## RbTiCl<sub>3</sub> in R-3c
r2SCAN+U+rVV10 results
average volume per atom: 26.0 Å3/atom

## Mg<sub>2</sub>H(BH<sub>4</sub>)<sub>3</sub> in C2
r2SCAN results
average volume per atom: 14.9 Å3/atom

## Ag3FeI6 in R-3
r2SCAN+rVV10 results
average volume per atom: 30.6 Å3/atom

## FeKBr3 in Pnma, orthorhombic
r2SCAN+U+rVV10 results
average volume per atom: 27.2 Å3/atom